compound, space group, case, method, remark, result
α-quartz SiO2, P3221, "Hg on Si's site, net spin 1 μB at charge -1 and 0 μB at charge -2, in a metastable form at charge -2", DD-r²SCAN, -, mass-weighted displacement ΔQ between the charge states (-1/-2) 4.43 amu^½ Å; largest displacement of an atom between the charge states (-1/-2) 0.27 Å
monoclinic IGZO, P2/m, "vacant In site, cation-ordered structure, In site coordinated by 6 O, average distance 2.19 Å, total magnetic moment 1 μB for q = -2 and 0 μB for q = -3", DD-r²SCAN, -, mass-weighted displacement ΔQ between the charge states (-2/-3) 3.06 amu^½ Å; largest displacement of an atom between the charge states (-2/-3) 0.19 Å
wurtzite gallium(III) nitride, P63mc, "substitutional Cd impurity at the Ga site adjacent to a vacant N site, total magnetic moment 0 μB for q = +2 and 1 μB for q = +1", hybrid DFT (HSE06), one charge is never the lowest (negative U), mass-weighted displacement ΔQ between the charge states (+2/+1) 4.61 amu^½ Å; largest displacement of an atom between the charge states (+2/+1) 0.30 Å
an O vacancy near the interface of amorphous Al2O3 on amorphous SiO2, -, "2.6 Å into the amorphous Al2O3 from interface 1, at a site bonded to 3 Al", hybrid DFT (HSE06), one site in one model; one charge is only metastable; the glass itself may hold the carrier; not converged with the cell's size; this method missed its lab check; includes rebonding, mass-weighted displacement ΔQ between the charge states (0/-2) 14.7 amu^½ Å
monoclinic HfO2, P21/c, "interstitial O, net spin 0 μB at charge +2 and 1 μB at charge +1", DD-r²SCAN, -, mass-weighted displacement ΔQ between the charge states (+2/+1) 4.89 amu^½ Å; largest displacement of an atom between the charge states (+2/+1) 0.51 Å
4H-silicon carbide, -, "substitutional Ga impurity at the Si site adjacent to a vacant C site, at the h site of Si and the k site of C, spin moment 0 μB in charge state +1 and 1 μB in charge state 0", DD-r²SCAN, -, mass-weighted displacement ΔQ between the charge states (+1/0) 1.41 amu^½ Å; largest displacement of an atom between the charge states (+1/0) 0.13 Å
wurtzite ZnO, P63mc, "vacancy of O next to interstitial H, net spin 0 μB at charge +3 and 1 μB at charge +2, in a metastable form at charge +2", DFT (r2SCAN), one charge is never the lowest (negative U); the pair isn't bound at some charges, mass-weighted displacement ΔQ between the charge states (+3/+2) 6.25 amu^½ Å; largest displacement of an atom between the charge states (+3/+2) 0.44 Å
zinc blende Si0.5Ge0.5, -, "substitutional Sb impurity at the Si site adjacent to a H interstitial, ordered alloy, total magnetic moment 0 μB for q = +2 and 1 μB for q = +1, metastable configuration for q = +1", DFT (r2SCAN), one charge is never the lowest (negative U); the pair isn't bound at some charges, mass-weighted displacement ΔQ between the charge states (+2/+1) 1.08 amu^½ Å; largest displacement of an atom between the charge states (+2/+1) 0.09 Å